Task: estimate the HSE06 result for a hydrogen–boron defect pair (Hᵢ–B_C) in 4H-carborundum in P6₃mc (4H polytype, charge -1, spin 1/2, on the quasi-cubic site of C, about Cs symmetry, nucleus: C with 4 Si at 1.87 to 1.89 Å, 3.44 Å from the atom with the most spin) (remark: this charge is never the stable one).
Answer: smallest-magnitude principal component of the carbon-13 HFC tensor 31.3 MHz, intermediate-magnitude principal value of the ¹³C hyperfine tensor 31.6 MHz, ¹³C hyperfine principal value Azz (largest in magnitude) 38.2 MHz and core contribution to A_iso(¹³C) -1.68 MHz